Relaxed structures from a DFT study of a Si dangling bond (backed by three C) near the interface of Al2O3 on 4H-SiC(0001)

They can include metastable forms and reference structures, such as a clean host or a free molecule. Learned potentials proposed many of the starting structures, and made any amorphous part.

A reaction's end (Al50C75H5O81Si75, charge -1), relaxed in HSE06:
286
Lattice="11.0974 0 0 -0.4268 11.0892 0 0.2194 0.2714 24.2736" pbc="T T T"
C 8.171 0.793 0.113
C 10.321 3.08 0.223
C 7.307 3.742 0.21
C 4.277 4.432 0.181
C 6.479 6.651 0.225
C 0.428 8.201 0.215
C 5.58 9.623 0.18
C 0.05 0.088 0.281
C 5.168 1.514 0.317
C 3.426 7.515 0.278
C 8.673 8.908 0.251
C 2.58 10.476 0.261
C 2.21 2.332 0.369
C 1.288 5.232 0.379
C 9.454 5.974 0.429
Si 6.48 0.262 0.798
Si 8.601 2.516 0.786
Si 5.603 3.265 0.845
Si 4.733 6.187 0.767
Si 6.888 8.398 0.788
Si 8.993 10.68 0.849
Si 0.454 1.837 0.88
Si 7.724 5.444 0.901
Si 1.698 7.013 0.869
Si 3.914 9.209 0.899
Si 0.867 9.896 0.877
Si 3.483 1.067 0.98
Si 2.632 4.05 1.004
Si 9.906 7.696 0.99
Si 10.7 4.736 1.055
C 6.464 0.297 2.72
C 8.595 2.521 2.72
C 5.598 3.268 2.749
C 4.73 6.225 2.704
C 6.901 8.438 2.708
C 9.017 10.669 2.749
C 3.467 1.057 2.825
C 0.486 1.804 2.775
C 2.613 4.023 2.849
C 7.726 5.47 2.786
C 1.745 6.968 2.774
C 9.874 7.706 2.842
C 3.884 9.208 2.773
C 0.908 9.926 2.77
C 10.712 4.741 2.885
Si 1.75 0.559 3.414
Si 9.864 1.304 3.389
Si 6.888 2.027 3.36
Si 3.908 2.788 3.432
Si 8.99 4.234 3.428
Si 6.012 4.996 3.384
Si 3.041 5.76 3.412
Si 8.152 7.204 3.403
Si 5.179 7.95 3.35
Si 2.181 8.693 3.405
Si 10.293 9.443 3.411
Si 7.311 10.163 3.37
Si 4.339 10.912 3.409
Si 0.905 3.511 3.458
Si 0.054 6.479 3.458
C 1.755 0.56 5.301
C 9.866 1.306 5.289
C 6.879 2.033 5.267
C 3.897 2.782 5.313
C 0.907 3.513 5.331
C 9.001 4.248 5.312
C 6.014 5 5.279
C 3.038 5.747 5.301
C 0.051 6.476 5.33
C 8.151 7.213 5.292
C 5.172 7.954 5.257
C 2.183 8.692 5.296
C 10.292 9.443 5.297
C 7.306 10.168 5.269
C 4.322 10.912 5.294
Si 6.456 0.31 5.908
Si 3.465 1.054 5.924
Si 0.477 1.788 5.936
Si 8.575 2.526 5.924
Si 5.611 3.273 5.913
Si 2.616 4.017 5.935
Si 10.713 4.746 5.94
Si 7.722 5.489 5.918
Si 4.746 6.237 5.913
Si 1.759 6.97 5.938
Si 9.859 7.715 5.92
Si 6.872 8.449 5.907
Si 3.894 9.184 5.913
Si 0.903 9.923 5.923
Si 9.007 10.67 5.913
C 6.444 0.309 7.791
C 3.462 1.056 7.804
C 0.483 1.789 7.817
C 8.57 2.53 7.81
C 5.613 3.278 7.794
C 2.615 4.018 7.816
C 10.713 4.746 7.817
C 7.731 5.497 7.796
C 4.746 6.24 7.794
C 1.755 6.964 7.816
C 9.859 7.718 7.793
C 6.867 8.453 7.789
C 3.886 9.186 7.802
C 0.904 9.915 7.801
C 9.004 10.673 7.795
Si 8.137 0.803 8.437
Si 5.175 1.552 8.422
Si 10.282 3.012 8.434
Si 4.333 4.511 8.423
Si 9.434 5.997 8.437
Si 6.456 6.727 8.436
Si 3.461 7.462 8.443
Si 0.468 8.191 8.441
Si 8.572 8.945 8.427
Si 5.591 9.676 8.45
Si 2.605 10.421 8.441
Si 10.723 11.145 8.428
Si 2.197 2.293 8.454
Si 7.31 3.787 8.457
Si 1.323 5.24 8.453
C 8.114 0.798 10.33
C 5.173 1.564 10.29
C 10.271 2.997 10.31
C 4.342 4.511 10.299
C 1.313 5.23 10.35
C 9.445 6.012 10.304
C 6.46 6.731 10.306
C 3.448 7.456 10.335
C 0.469 8.179 10.329
C 8.565 8.954 10.3
C 2.597 10.427 10.332
C 10.727 11.133 10.305
C 2.21 2.31 10.368
C 7.319 3.809 10.372
C 5.575 9.672 10.351
Si 0.483 1.777 10.896
Si 8.556 2.517 10.906
Si 5.611 3.279 10.924
Si 2.641 4.062 10.931
Si 10.674 4.737 10.937
Si 4.768 6.239 10.922
Si 9.844 7.733 10.945
Si 3.865 9.177 10.944
Si 0.897 9.892 10.947
Si 8.995 10.671 10.891
Si 6.397 0.308 10.979
Si 3.488 1.059 10.959
Si 7.765 5.568 11.018
Si 1.741 6.944 10.959
Si 6.864 8.442 10.981
H 0.512 1.709 12.366
H 4.771 6.23 12.406
O 10.531 4.663 12.515
O 9.07 10.734 12.522
O 6.178 0.345 12.608
O 3.629 1.054 12.607
O 8.459 2.44 12.569
O 5.589 3.209 12.589
O 2.862 4.241 12.567
O 7.916 5.777 12.629
O 1.815 6.928 12.616
O 9.722 7.898 12.595
O 6.889 8.329 12.579
O 3.737 9.254 12.599
O 0.869 9.684 12.586
Al 8.055 7.41 13.539
Al 4.219 10.835 13.455
Al 3.977 3.037 13.626
Al 9.441 4.002 13.716
Al 2.033 8.505 13.651
Al 10.102 9.4 13.663
Al 9.567 1.019 13.763
Al 6.883 2.374 13.757
Al 2.569 5.476 13.943
O 10.445 2.545 14.107
H 2.469 2.572 14.144
O 10.378 11.02 14.46
O 7.952 1.03 14.597
O 5.147 2.02 14.646
O 7.78 3.757 14.578
O 8.664 8.861 14.611
O 2.691 10.105 14.623
O 4.011 4.56 14.739
O 2.874 7.134 14.715
O 0.475 8.803 14.782
O 1.303 4.569 14.984
Al 0.942 10.749 15.017
Al 0.845 2.762 15.062
O 9.79 5.183 15.053
O 7.608 6.79 15.231
O 5.099 10.538 15.156
O 1.58 1.293 15.679
Al 7.989 5.126 15.718
Al 6.679 11.194 15.78
Al 0.146 5.429 16.017
Al 3.79 9.622 16.094
Al 4.739 1.344 16.225
Al 8.116 8.348 16.218
Al 4.462 4.407 16.423
Al 2.848 7.156 16.477
O 10.837 2.567 16.648
O 0.981 6.864 16.582
Al 0.343 8.533 16.652
O 0.441 10.387 16.747
O 6.243 4.37 16.765
O 4.547 8.015 16.803
O 6.392 1.371 16.902
O 2.322 8.845 16.91
O 7.36 10.007 16.879
O 4.044 2.765 17.102
O 3.451 11.11 17.074
Al 0.328 0.992 17.241
O 9.663 8.312 17.189
O 8.91 5.13 17.316
O 3.268 5.545 17.29
Al 6.83 2.942 17.699
O 0.349 4.764 17.716
O 7.27 7.462 17.717
Al 10.007 3.637 17.817
Al 1.848 10.39 17.921
O 8.496 2.676 18.103
Al 5.618 7.795 18.199
Al 8.684 6.558 18.338
O 10.137 0.244 18.43
O 1.793 1.064 18.363
Al 1.907 5.154 18.442
Al 3.245 2.061 18.517
O 0.588 8.963 18.695
Al 7.127 10.339 18.666
O 5.547 9.495 18.888
Al 9.922 9.077 19.006
O 2.378 3.519 19.184
Al 9.195 1.488 19.341
O 10.543 2.763 19.347
O 6.149 3.473 19.365
O 2.667 10.001 19.411
O 7.368 0.829 19.542
O 4.585 1.192 19.477
O 5.367 6.463 19.511
O 9.818 7.272 19.479
O 8.219 9.359 19.605
O 8.148 5.548 19.744
O 1.731 6.413 19.722
Al 4.294 10.476 19.662
Al 6.499 5.128 19.922
Al 1.797 8.371 19.875
Al 0.994 2.833 20.095
Al 5.923 2.047 20.435
O 3.413 8.126 20.611
Al 9.424 6.287 20.929
O 1.514 1.369 21.044
O 10.23 9.698 20.972
Al 4.448 6.878 21.053
O 9.613 1.13 21.184
O 0.736 4.161 21.227
Al 1.523 5.796 21.45
Al 8.529 9.198 21.408
O 4.52 10.329 21.434
Al 11.154 0.274 21.488
O 4.428 2.55 21.617
O 3.445 5.471 21.625
O 1.387 9.027 21.556
O 8.287 7.411 21.724
O 7.202 2.341 21.791
O 6.466 5.154 21.771
O 11.021 6.815 21.759
O 5.736 7.872 21.858
O 9.254 4.69 22.017
Al 3.043 9.331 22.034
O 7.27 10.352 21.974
Al 2.985 1.448 22.114
Al 8.259 0.943 22.355
Al 7.662 3.955 22.51
Al -0.008 8.506 22.534
Al 5.752 9.591 22.484
Al 3.951 4.054 22.621
Al 6.894 6.785 22.569
Al 10.853 4.216 22.732
O 2.76 10.966 23.036
O 0.386 0.359 23.144
O 3.551 8.073 23.145
O 9.367 9.147 23.132
O 2.618 2.81 23.192
O 1.241 5.262 23.245
H 5.36 1.782 23.498
H 9.729 6.289 23.615
